DFT results

| compound | symmetry | case | method | substitution energy [eV] |
|---|---|---|---|---|
| quartz-type germania | - | phosphorus substitutional on germanium, 1 in every 9 substituted | HSE06 | 0.49 |
| Bi1 In3 Se6 | P2$_1$/m, No. 11 | tin substitutional on indium (site 2 of 3), 1 in every 12 substituted | PBEsol | 0.59 |
| Al1 As3 Ga2 | I$\bar{4}$m2, No. 119 | germanium substitutional on gallium, (001)-oriented, in-plane biaxial strain of -1.2%, 1 of 10 sites doped | PBEsol | 1.39 |
| calcium fluoride | Fm$\bar{3}$m, No. 225 | cadmium substitutional on calcium, 1 in every 16 substituted | HSE06 | 5.28 |